Calculated properties

At the PBEsol level, Mg₃Cd₃S₄Se₂ [P3m1, #156] (-1.5% (0001) biaxial strain) shows a calculated band gap of 1.26 eV.
At the r2SCAN level, VPd2 [Immm] (+2% biaxial strain in the (010) plane) shows a longest distance from Pd to its first shell of neighbours of 2.861 Å and a strain normal to the (010) plane of -2.750 %.
According to PBEsol, NbWCr₂ [Fm3̄m, #225] has a density of states within about 0.2 eV of the Fermi level of 0.606 states/eV per atom and a mean Fermi velocity of 5.208 10⁵ m/s.
According to SevenNet-0 (machine-learned potential), SmTi₂AlN [P4/mmm, #123] (under 1.5 GPa pressure) has a volume of 17.2 Å³ per atom.
At the r2SCAN level, La₈As₂Sb₂SeS₃ [C2/m, #12] shows a mean distance from the As site to its 6 nearest neighbours of 3.066 Å.
At the r2SCAN+D3(BJ) level, La₂SiBr₂ [R3̄m, #166] shows a mean electron mass of 0.41 electron masses.
At the PBEsol level, Pd₂Pt₆Si [Immm, #71] (uniaxial strain ε = -0.5% along [010]) shows a volume of 14.6 Å³ per atom.
At the PBEsol level, Zr3NbIn2C2 [P3m1] shows a volume of 17.2 Å³ per atom.